Simulation summary

| Formula | Space group | Case | Functional | Result |
|---|---|---|---|---|
| CdZnSSe | #115 | mercury substitutional on zinc (Hg_{Zn}) (next to 4 S), substitution level 1/8 | r2SCAN | a 4.090 Å; c-axis length 11.68 Å; average distance from the dopant site to its 4 nearest neighbors 2.569 Å; ΔV/V (per-atom volumes) 1.773 % |
| RuCuAl4 intermetallic | #123 | at a (001) biaxial strain of +0.75% | PBEsol | a 4.138 Å; c-axis length 5.731 Å |